DFT results

## Y2RhPtIn4 in #38
r²SCAN results
EFG asymmetry parameter η at the Rh site: 0.07
principal EFG component Vzz at the Pt site: 8.75 ×10²¹ V/m²
EFG asymmetry parameter η at the Pt site: 0.76

## Ca5Zn2 in C2/c
r²SCAN results
EFG asymmetry parameter η at the Zn site: 0.78